PBEsol gives Nb substituting for Hf (site 4 of 4) in Hf4TiV2N7 [R3m] (25% Nb) (remark: not the ground state; doubtful) a density of states within about 0.4 eV of the Fermi level of 0.490 states/eV per atom. PBEsol predicts that Ba2MgCu2 [P4/mbm] has a density of states within about 0.4 eV of the Fermi level of 0.669 states/eV per atom. r2SCAN gives TaIr(001) [I41/amd] (10.4 Å thick film) a density of states within about 0.2 eV of the Fermi level of 0.735 states/eV per atom. r2SCAN gives the (001) surface of barium metatitanate (BaTiO3) [P21/m] (6.3 Å thick film) an electron affinity of 1.07 eV. In the lab, BaTiO3 (phase not stated) shows an electron affinity of 3.82 eV (conduction band minimum relative to vacuum). PBEsol gives VRu4Ge3(100) [I4/mmm] (10.6 Å thick film) a net magnetic moment of 0.00 μB/atom. vdW-DF3-opt2 predicts that AgAuSn8 [C222] has a density of states within about 0.4 eV of the Fermi level of 0.437 states/eV per atom and an energy of mixing from AuSn4 and AgSn4 in the Ccce structure of -0.382 meV/atom. r2SCAN gives Zr2ZnN(100) [Cmcm] (8.1 Å thick film) a surface energy of 2.10 J/m2. MACE-MPA-0+D3(BJ) (machine-learned potential) gives ordered Cs1.5Rb0.5CaH4 [Amm2] a transverse speed of sound in a polycrystal of 2.018 km/s and an elastic Debye temperature of 239.5 K. vdW-DF2 gives ordered CsCuCdSe0.5S1.5 [Cm] a volume of 31.0 Å³/atom. r2SCAN gives the neutral Pd self-interstitial in PdAu6 [P4/mmm] (supercell of 28 atoms, under gold-rich conditions) a formation energy of -0.60 eV. PBEsol predicts that CsRb2TcO4 [I-42m] has a formation energy of -1.62 eV/atom. r2SCAN gives a Si dopant on an In site (site 1 of 2) in Sc12In3Sn [P4/mmm] (1 of 6 replaced) a lattice constant a of 4.498 Å, a lattice constant c of 17.93 Å, a mean distance from the doped site to its 12 nearest neighbours of 3.093 Å and a change in volume per atom of -1.873 %. PBEsol+DMFT gives a S dopant on an O site (2-fold site) in K2H6CoP2O8 [C2/m] (1 of 16 replaced) a largest lasting moment of a d shell in the paramagnet of 2.890 μB and a largest instantaneous moment of a d shell of 2.909 μB. SevenNet-l3i5 (machine-learned potential) predicts that Co4Fe3Ni [P-6m2] has a volume of 11.3 Å³/atom. vdW-DF-cx predicts that HfZrNbS6 [P312] has a density of states within about 0.2 eV of the Fermi level of 0.484 states/eV per atom. r2SCAN+D3(BJ)+SOC gives CsAuSe2S(001) [C2/c] (14.1 Å thick film) (remark: doubtful: it includes the strain energy of another functional's geometry) a surface energy of 0.20 J/m2.